DFT-PBE predicts that SrMnPb$_{2}$ (#139) (remark: not the ground state) has a volume of 30.3 Å³/atom. DFT-PBEsol predicts that Ba2TiSnO6 (P4/mmm) (+1.6% biaxial strain in the (100) plane, other dimensions held) has an energy relative to the unstrained cell of 7.478 meV/atom and a mean in-plane stress, positive in tension of 5.694 GPa. DFT (LDA) gives MnFe$_{2}$Ni$_{9}$ (#65) a density of states within about 0.4 eV of the Fermi level of 0.963 states/eV per atom, a spin polarisation near the Fermi level of -23.36 % and a largest spin moment on one atom of 3.005 μB. PET-MAD-S 1.6+D3(BJ) (machine-learned potential) predicts that a sheet of ZrSe2 (+1.5% uniaxial strain in its plane, at right angles to a shortest lattice vector) has a lowest optical phonon at the zone centre (negative if imaginary) of 113.0 cm⁻¹. WC gives marcasite FeS2 (Pnnm) a calculated band gap of 0.96 eV. DFT-PBEsol predicts that RuCuAl$_{12}$ (#38) (pressurized to 10 GPa) has a calculated band gap of 0.00 eV. PBEsol0 gives Ag4TeO5 (P-1) (+2% biaxial strain in the (010) plane) a calculated band gap of 1.52 eV. DFT-r2SCAN gives Ba$_{4}$PdO$_{6}$ (#167) ((10$\bar{1}$0)-plane biaxial strain: +0.8%) a hole mass (harmonic mean over directions) of 1.392 m_e, an energy relative to the unstrained cell of 0.888 meV/atom and a mean in-plane stress, positive in tension of 1.236 GPa. SevenNet-0 (machine-learned potential) gives chalcopyrite ZnSnP$_{2}$ (uniaxial strain ∥ [001]: -3%) a volume of 23.1 Å³/atom. DFT-PBE gives Ni (pressurized to 12 GPa) a net magnetic moment of 0.61 μB/atom. As measured, Ni (fcc, Fm-3m) at ambient pressure has a saturation moment per atom of 0.62 μB. HSE06@PBE gives a sheet of Ga2SeS (remark: doubtful) an ionization energy of 6.71 eV. MACE-MPA-0 (machine-learned potential) gives Be$_{2}$TaVP$_{2}$ (#187) (remark: doubtful: it relaxed to a cell whose proportions differ from the given one's by over 8%) an elastic constant C44 of 168.2 GPa, a Poisson's ratio (Hill average) of 0.164, a longitudinal speed of sound in a polycrystal of 6.852 km/s, a transverse speed of sound in a polycrystal of 4.343 km/s and an elastic Debye temperature of 644.3 K.